{"formula": "initially bare TiN(100), then modified (N replaced by O: 5.6 per nm²)", "case": "recoil ejection of O from the surface, kick along the outward normal to the O atom, which has 5 O-Ti bonds to the surface and lies 0.16 Å below the highest atom, 0.71 nm² cell at 0 K, one trajectory after a recoil of 9.549 eV", "xc": "r2SCAN molecular dynamics", "magnetic moment within the O's atomic spheres (at 49.33 fs) [μB]": 1.11, "magnetic moment within the O's atomic spheres (at 59.49 fs) [μB]": 1.17}
{"formula": "W(110), with half a layer of O in threefold hollows (2×1)", "case": "recoil ejection of O from the surface, kick along the outward normal to the O atom, which has 3 O-W bonds to the surface and is outermost, 1.13 nm² cell at 0 K, one trajectory after a recoil of 7.778 eV", "xc": "r2SCAN molecular dynamics", "magnetic moment within the O's atomic spheres (at 5.77 fs) [μB]": 0.00, "magnetic moment within the O's atomic spheres (at 12.93 fs) [μB]": 0.00, "magnetic moment within the O's atomic spheres (at 23.18 fs) [μB]": 1.08, "magnetic moment within the O's atomic spheres (at 34.59 fs) [μB]": 1.26, "magnetic moment within the O's atomic spheres (at 51.92 fs) [μB]": 1.39}
{"formula": "pristine (100) facet of NiO", "case": "recoil ejection of O from the surface, kick along the outward normal to the O atom, which has 5 O-Ni bonds to the surface and is outermost, 1.38 nm² cell at 0 K, one trajectory after a recoil of 7.579 eV", "xc": "r2SCAN molecular dynamics", "magnetic moment within the O's atomic spheres (at 5.72 fs) [μB]": 0.04, "magnetic moment within the O's atomic spheres (at 11.86 fs) [μB]": 0.07, "magnetic moment within the O's atomic spheres (at 17.73 fs) [μB]": 0.25, "magnetic moment within the O's atomic spheres (at 26.56 fs) [μB]": 0.68, "magnetic moment within the O's atomic spheres (at 38.09 fs) [μB]": 1.09, "magnetic moment within the O's atomic spheres (at 49.83 fs) [μB]": 1.18}
{"formula": "bare α-quartz SiO2(0001), closed by siloxane bridges", "case": "recoil ejection of O from the surface, kick along the outward normal to the O atom, which has 2 O-Si bonds to the surface and is outermost, 1.44 nm² cell at 0 K, one trajectory after a recoil of 10.5 eV", "xc": "r2SCAN molecular dynamics", "magnetic moment within the O's atomic spheres (at 4.93 fs) [μB]": 0.00, "magnetic moment within the O's atomic spheres (at 10.93 fs) [μB]": 0.00, "magnetic moment within the O's atomic spheres (at 20.11 fs) [μB]": 1.22, "magnetic moment within the O's atomic spheres (at 33.93 fs) [μB]": 1.38, "magnetic moment within the O's atomic spheres (at 54.65 fs) [μB]": 1.51}